DFT results

r2SCAN on r2SCAN+rVV10 geometries gives a surface Mo atom (bonded to 10 Mo, and to Cl of the adsorbate; 0.1 Å above the adsorbate-free surface's top heavy atom; one of 8 alike) beside the adsorbed product of the step TiCl2* → TiCl* + Cl* (earlier: TiCl4 dissociates at its bond to Cl, then the fragment gives Cl to the face) on bare (110)-oriented molybdenum surface (coverage 0.89 × 10¹⁴ cm⁻²) (remark: the product may have lower forms) a ground-state QTAIM charge of Mo of 0.14 e, a Bader atomic charge q(Mo) in the core-hole final state, hole charge counted of -0.29 e and a highest minus lowest initial-state Mo 3d5/2 core-level shift (CLS) among like atoms of 0.06 eV.